DFT results

1. NaNb₂O₈As in P2₁/c, neutral vacancy on the O sublattice: r2SCAN meta-GGA change of the net moment by a vacancy 0.00 μB
2. Cd₂Hg₂MgSe₅ in I4̄m2, neutral vacancy on the Cd sublattice: r2SCAN+rVV10 change of the net moment by a vacancy 0.00 μB